Simulation summary

HSE06 predicts that the (01-1) facet of C26H22Bi2Br6S4 [P-1] (H termination above H and Br, from the bulk band edges) has an ionization potential (IP) of 5.55 eV.

r2SCAN predicts that the (100) facet of defect chalcopyrite zinc gallium sulfide [I-4] (half a layer of S termination above ZnGa2, from the bulk band edges) has an ionization potential (IP) of 7.38 eV.

HSE06 predicts that the (10-10) facet of cesium lead fluorocarbonate (CsPb(CO3)F) [P-6m2] (Cs termination above 2 O, from the bulk band edges) has an ionization potential (IP) of 4.15 eV.

r2SCAN+U gives the (0001) facet of FeCrO3 [R-3] (Fe termination above 3 O, from the bulk band edges) an ionization potential (IP) of 4.90 eV.

HSE06 predicts that the (10-11) facet of yttrium(III) fluoride (YF3) [P-3c1] (F termination above half a layer of F, half a layer of F and Y, from the bulk band edges) has an ionization potential (IP) of 10.63 eV.

HSE06 predicts that the (001) facet of orthorhombic barium metaniobate [C2221] (half a layer of O termination above O, from the bulk band edges) has an ionization potential (IP) of 8.26 eV.

HSE06 gives the (001) facet of Zn4O3S [I-42m] (half a layer of Zn termination above 2 O, from the bulk band edges) an ionization potential (IP) of 6.06 eV.

r2SCAN gives the (10-10) facet of catamarcaite (Cu6GeWS8) (half a layer of Cu4S4 termination above CuWS2, from the bulk band edges) an ionization potential (IP) of 4.84 eV.

HSE06 gives the (111) surface of AgBiFe2O6(O2) [P1] (ending in half a plane of O over O, from the bulk band edges) an ionization potential (IP) of 6.80 eV.

HSE06 predicts that the (010) facet of manganese(II) metasilicate (MnSiO3) [P21/c] (MnO2 termination above Mn, from the bulk band edges) has an ionization potential (IP) of 6.57 eV.

r2SCAN gives the (310) facet of ZnBe3Se4 [P-43m] (Be (out of Be2Se2) termination above Se (out of ZnBeSe2), Be2Se (out of Be2Se2), BeSe2 (out of ZnBeSe2) and Be2Se2, from the bulk band edges) an ionization potential (IP) of 6.20 eV.

r2SCAN gives the (010) facet of wurtz-stannite Cu2HgSiSe4 (2 Se termination above 2 Cu, from the bulk band edges) an ionization potential (IP) of 4.96 eV.

HSE06 gives the (100) surface of CdZn3Te4 [P-43m] (ending in half a plane of Zn over 2 Te, from the bulk band edges) an ionization potential (IP) of 5.47 eV.

HSE06 gives the (110) facet of Mg3CdS4 [P-43m] (Mg2S2 termination above MgCdS2, from the bulk band edges) an ionization potential (IP) of 7.03 eV.

r2SCAN+rVV10 predicts that the (010) facet of C6H4Cl2CuN2S [P21/m] (H termination above C, from the bulk band edges) has an ionization potential (IP) of 5.51 eV.

r2SCAN predicts that the (100) facet of potassium amidosulfate (KNH2SO3) [Pbcm] (K termination above N, from the bulk band edges) has an ionization potential (IP) of 6.14 eV.

r2SCAN predicts that the (10-11) facet of huntite-type yttrium gallium borate (2 O termination above Ga, from the bulk band edges) has an ionization potential (IP) of 8.01 eV.

r2SCAN gives the (001) surface of La2Zn2O5 [Pnma] (ending in 2 O over O, from the bulk band edges) an ionization potential (IP) of 4.32 eV.

HSE06 predicts that the (010) facet of ZrVO4 [P2/c] (2 O termination above Zr, from the bulk band edges) has an ionization potential (IP) of 7.52 eV.

r2SCAN+rVV10 gives the (001) facet of SrBiSe2F [P4/nmm] (Se termination above Bi, from the bulk band edges) an ionization potential (IP) of 5.62 eV.

HSE06 gives the (111) facet of iron monoxide (FeO) [C2/c] (O termination above 2 Fe, from the bulk band edges) an ionization potential (IP) of 4.04 eV.

HSE06 gives the (010) surface of HgCdTe2 [Cm] (ending in HgCdTe2 over HgCdTe2, from the bulk band edges) an ionization potential (IP) of 5.39 eV.

r2SCAN+U gives the (100) facet of Ba3Ti4O9 [C2] (O termination above Ba, from the bulk band edges) (remark: The ionisation energy lies outside the usual range, so it may be wrong) an ionization potential (IP) of 1.78 eV.

r2SCAN+U predicts that the (001) surface of LuWO4 [P2/c] (ending in half a plane of O over half a plane of O and O, from the bulk band edges) has an ionization potential (IP) of 5.38 eV.

r2SCAN predicts that the (20-1) facet of brannerite-type magnesium metavanadate (O termination above V, from the bulk band edges) has an ionization potential (IP) of 9.51 eV.

HSE06 gives the (010) facet of brownmillerite Sr2In2O5 [Ima2] (half a layer of O termination above O, from the bulk band edges) an ionization potential (IP) of 6.42 eV.

r2SCAN+U gives the (110) surface of double perovskite Sr2NiTeO6 [C2/m] (ending in half a plane of Ni over O, from the bulk band edges) an ionization potential (IP) of 5.37 eV.

HSE06 gives the (101) facet of gallium sesquiselenide (Ga2Se3) [I41md] (half a layer of Ga termination above Se, from the bulk band edges) an ionization potential (IP) of 6.40 eV.

HSE06 gives the (10-11) facet of Zr2Ru3Sb2 [R3m] (half a layer of Sb termination above Zr, from the bulk band edges) an ionization potential (IP) of 3.69 eV.

r2SCAN gives the (10-11) surface of 9R-BaRuO3 [R-3m] (ending in Ba over O, from the bulk band edges) an ionization potential (IP) of 3.53 eV.

HSE06 predicts that the (210) facet of InGa3Sb4 [P-43m] (half a layer of InGa termination above Sb, from the bulk band edges) has an ionization potential (IP) of 4.69 eV.

r2SCAN+U predicts that the (110) facet of MnSnGeO6 [P42nm] (2 O termination above O, from the bulk band edges) has an ionization potential (IP) of 7.29 eV.